Simulation summary

Task: estimate the DFT-r2SCAN result for Ti12SnPb3 (space group Imm2).
Answer: mean distance from Pb to its 12 nearest neighbours 2.976 Å

Q: What does DFT-r2SCAN give for Pt6Cu8SnPb (space group P-1, triclinic)?
A: The mean distance from Pb to its 12 nearest neighbours is 2.790 Å.